Crystal  Symmetry  experiment  Method  Result
ZnMn4Fe2O7  C2/m  -  r2SCAN+U  theoretical smallest direct gap 1.68 eV
D1a MoNi₄  -  -  PBE  calculated density 9.39 g/cm³; energy above the convex hull of competing phases -7 meV atom⁻¹; crystal binding energy relative to isolated atoms 5.16 eV per atom; DOS at the Fermi level 1.16 per eV per atom
BiBrTe  P3m1  band gap = 0.47 eV (295 K, indirect, absorption edge)  DD-RSH-CAM with spin-orbit coupling  theoretical electronic band gap 0.8 eV
CaLiP₇  P2₁3  -  r2SCANh  net magnetic moment μ 0.0 μB per atom